{"compound": "hydroxylated α-Al2O3(0001), with 15.3 bridging OH per nm²", "system": "surface O atom (bonded to H and 2 Al, and to Al of the adsorbate; donating 2 H bonds to O; 0.1 Å above the adsorbate-free surface's top heavy atom) beside intact adsorbed Al(OMe)3, coverage 0.73 per nm²", "method": "HSE06 ΔSCF on r2SCAN+rVV10 geometries", "remark": "its lab check passed, but had no case like this", "binding energy E_b of the oxygen 1s level with respect to the vacuum level of the surface without adsorbates (calibrated to one measured line) [eV]": 536.75, "ΔBE(O 1s) vs. the substrate peak [eV]": 2.59}
{"compound": "alpha-quartz GeO2", "space_group": "P3121", "system": "Al on Ge's site next to N on O's site, charge +1, C1 symmetry, local vibrational mode: the 4th highest of 5 found about its light atoms, in a phonon gap", "method": "r2SCAN meta-GGA", "remark": "its lab check passed, but had no case like this", "harmonic frequency [cm⁻¹]": 370, "harmonic vibrational frequency with the defect's ¹⁴N replaced by ¹⁵N [cm⁻¹]": 366, "harmonic frequency ω with an O atom 1.34 Å away from the defect's N labeled as ¹⁸O instead of ¹⁶O [cm⁻¹]": 368}
{"compound": "the gas-phase protolysis Ta(CH3O)2I3 + CH3OH → Ta(CH3O)3I2 + HI", "method": "ωB97M-V//ωB97X-D3(BJ)", "remark": "this method missed its lab check on transition metals' reaction enthalpies", "Δ_rH(298 K) [kJ/mol]": -28.6, "ΔG_rxn (100 °C, 1 bar) [kJ/mol]": -24.9, "ΔG_rxn (200 °C, 1 bar) [kJ/mol]": -24.1, "ΔG_rxn (300 °C, 1 bar) [kJ/mol]": -23.4, "ΔG_rxn (400 °C, 1 bar) [kJ/mol]": -22.9}
{"compound": "rhombohedral LaAlO3", "space_group": "R-3c", "system": "Si on Al's site next to a vacancy of La, charge -2, C1 symmetry", "method": "PBEsol at r2SCAN's lattice", "mean Si–O distance (defect Si to 3 O neighbours) [angstrom]": 1.794}
{"compound": "IrO2", "space_group": "P42/mnm", "system": "gold-on-oxygen substitution, chemical-potential range limited by precipitation of the pure elements or by vacancies forming spontaneously, without other compounds as competing phases", "method": "RPBE on r2SCAN geometries", "remark": "not checked against measurements", "Au impurity formation energy in the Ir-rich limit, referenced to bulk Au [eV]": 5.47, "Au impurity formation energy in the O-rich limit, referenced to bulk Au [eV]": 6.38}
{"compound": "O vacancy near the interface of SiO2 on Si3N4 (model 2)", "system": "layer: amorphous SiO2, distance from interface 1: 1.3 Å, bonded atoms: 2 Si", "method": "HSE06 hybrid DFT", "remark": "one site in one model; includes a wider rearrangement of the stack; this method missed its lab check", "thermodynamic transition level ε(-1/-2) relative to the valence band maximum of amorphous SiO2 [eV]": 6.52, "thermodynamic transition level (-1/-2), energy below the conduction band minimum of amorphous SiO2 [eV]": 0.96}
{"compound": "wurtzite Al0.67Sc0.33N(0001) film sandwiched between two Mo(110) electrodes under short-circuit boundary conditions", "system": "8 cation planes thick, ordered alloy with zigzag chains of the rarer cation, bcc Mo strained to fit the film, abrupt single-domain model, with 1/3 N removed and 1/3 O added for each outermost cation at its top interface", "method": "PBEsol on r2SCAN+rVV10 geometries", "remark": "not checked against measurements; such voltages were far off in lab checks, mostly with the wrong sign", "V_bi at D = 0 (top electron barrier minus bottom) [V]": -0.24}
{"compound": "Zr(CH3)2 on Al-terminated ZrAl3(110) with the ZrAl₃-type (D0₂₃) structure", "method": "optB88-vdW//rev-vdW-DF2", "remark": "the same calculation in rev-vdW-DF2 missed its lab check", "formation energy E_f with respect to solid zirconium and gaseous CH4 and H2 [eV]": 0.24}
{"compound": "Si-I", "system": "pair made of germanium at a substitutional site and gold at a substitutional site, spin-polarized, total moment 2 μB at charge state +1 and 3 μB at charge state 0", "method": "HISS", "remark": "the spin is unsure; such values missed their lab check", "spectral width of the emission at T = 0 K (e⁻ capture, initial q = +1) [eV]": 0.11, "0 K emission peak width (FWHM) for capture of a VBM hole by the 0 charge state [eV]": 0.11}
{"compound": "shorted capacitor of wurtzite Al0.67Sc0.33N (0001) on Pt(111) and under Ti(0001)", "system": "8 cation planes thick, ordered alloy with zigzag chains of the rarer cation, fcc Pt and hcp Ti strained to fit the film, single domain, at the top electrode", "method": "r2SCAN+rVV10", "remark": "this method missed its lab check; an electrode reconstructed; an interface reacted; includes any change in the interface's bonding", "n-type SBH difference between polarization states (away from minus toward the electrode) [eV]": 0.21, "effective charge-screening length l_eff [angstrom]": 0.009}
{"compound": "near-interface N dangling bond back-bonded to two Si and one Ga for Si3N4 on polar Al0.25Ga0.75N faces", "system": "1.4 Å into the amorphous Si3N4 from interface 1, the metal face, (0001), of Al0.25Ga0.75N against Si3N4, total charge 0, reaction: N-H → bare N + H on a nearby anion", "method": "HISS", "remark": "one path at one site in one model; not checked against measurements", "reaction energy ΔE_r (E_FS − E_IS) [eV]": 1.01}
{"compound": "aqueous GeF3-OSiH3 + H3PO4 reaction (Ge–O cleavage, SiGe oxide cluster model)", "system": "3 extra explicit H2O, [etchant] = 1 M, associative alternative to the lowest pathway found", "method": "ωB97M-V/C-PCM//B3LYP-D4", "remark": "this method missed its lab check; rough, as a constrained structure stands in for a saddle", "ΔG‡(25 °C, largest rise from reactants or any earlier minimum) [kJ/mol]": 57.9}